Calculated properties

| Formula | Space group | Theory | Remark | Energy of mixing from CaPdP and SrPdP in the Pmc21 structure [meV/atom] |
|---|---|---|---|---|
| Sr₃CaPd₄P₄ | Pmm2, no. 25 | MACE-MPA-0 (machine-learned potential) | doubtful: the cell and its end members may not have kept one structure | 1.740 |
| SrCa3Pd4P4 | Pmm2 | DFT (LDA) | doubtful: it includes the strain energy of another functional's geometry | 10.31 |
| SrCaPd₂P₂ | Pmm2, no. 25 | vdW-DF2 | doubtful: the cell and its end members may not have kept one structure | 13.18 |